Computed values

r2SCAN gives AcBiTe (space group Pnma, no. 62) (remark: the crystal is unstable) an energy change ΔE on giving off solid Te of 1.57 eV/atom. r2SCAN predicts that DyAsTe (space group Pnma, no. 62) has an energy change ΔE on giving off solid Te of 0.44 eV/atom. r2SCAN predicts that LaAsTe (space group Pnma, no. 62) has an energy change ΔE on giving off solid Te of 0.84 eV/atom. r2SCAN gives YRhTe (space group F-43m, no. 216) an energy change ΔE on giving off solid Te of 1.78 eV/atom.